Calculated properties

Q: What does HISS give for Si on Hf's site in HfO2 [Pca21] (net spin 0 μB at charge 0 and 1 μB at charge -1, in a metastable form at charge 0) (remark: other motions may carry the capture; the carrier changes its orbital on the way; from an extrapolated curve; such barriers missed their lab check, and real ones can be far lower)?
A: The Marcus-theory energy barrier to hole capture, initial charge -1 is 1.20 eV.

Task: estimate the r²SCAN on HSE06 geometries result for Cd on Ga's site next to interstitial F in wurtzite GaN [P63mc] (charge -1, spin 1/2, about C1 symmetry, nucleus: Ga with 4 N at 1.88 to 1.95 Å, 1.88 Å from the atom with the most spin) (remark: the isotropic part lacks core polarization; in a test radical the isotropic part was over 25% off the all-electron value).
Answer: isotropic hyperfine parameter a(⁶⁹Ga) -119 MHz and b(⁶⁹Ga) (axial hf term, A∥ = a + 2b) 5.72 MHz

Task: estimate the rev-vdW-DF2//r²SCAN+rVV10 result for the reaction HBr(g) → HBr(surface, split or whole) on initially bare tetragonal SrTiO3(001), SrO-ended, after adsorbing 9.9 HBr per nm² (1.21 nm² cell) (remark: not checked against measurements; a lower structure may exist; a rebuilt layer, which a real surface needn't reach).
Answer: cumulative average reaction energy up to this coverage, starting from zero -1.66 eV and incremental reaction energy, averaged from 7.4 per nm² up to this coverage -1.17 eV

Task: estimate the G0W0@ωB97X-D3(BJ)//ωB97X-D3(BJ) result for gaseous CBr3 (name: tribromomethyl radical) (remark: not checked against measurements).
Answer: ionization energy of occupied level 7, counted from the highest, degenerate levels grouped 14.2 eV, ionization energy of occupied level 8, counted from the highest, degenerate levels grouped 15.1 eV, ionization energy of occupied level 9, counted from the highest, degenerate levels grouped 18.9 eV, ionization energy of occupied level 10, counted from the highest, degenerate levels grouped 19.6 eV, ionization energy of occupied level 11, counted from the highest, degenerate levels grouped 25.0 eV and ionization energy of occupied level 12, counted from the highest, degenerate levels grouped 27.4 eV